compound; symmetry; method; result
K₃ReO₂(CN)₄; P1̄, #2; r2SCAN; calculated least direct gap with spin-orbit coupling 2.78 eV
C₁₄H₉O₁₀S₂Yb; P1̄, #2; r²SCAN+rVV10; "shear modulus 14.5 GPa; Young's modulus 37.1 GPa; Poisson ratio 0.28; density 2.54 g/cm³; hydrostatic bulk modulus 17.6 GPa; universal anisotropy index 5.9"
Mn₂NiRhN; P4/mmm, #123; r2SCAN; "permittivity at 633 nm (ε1) 1.6; permittivity at 633 nm (ε2) 22"
Nd2US5; Pnma; r2SCAN; "sizes of spin moments without 4f moments (with spin-orbit coupling, U) 1.77 μB; net spin moment without 4f moments (with spin-orbit coupling) 1.88 μB per formula unit"
Ta₅Mo₄Mn; P4/mmm, #123; r2SCAN; "nearest neighbours (Ta–Mn) 2.70 Å; nearest neighbours (Ta–Mo) 2.77 Å"
ScZrRh; Cmcm, #63; r2SCAN; "nearest neighbours (Zr–Rh) 2.72 Å; nearest neighbours (Sc–Rh) 2.76 Å"
RhPd2PtGa2; Pmc21; r2SCAN; "field gradient Vzz (Rh) -2.94 ×10²¹ V/m²; field gradient's asymmetry (Rh) 0.41"
SrMg3Au3; P63/m; r2SCAN; "permittivity at 633 nm (ε1) -17; permittivity at 633 nm (ε2) 17"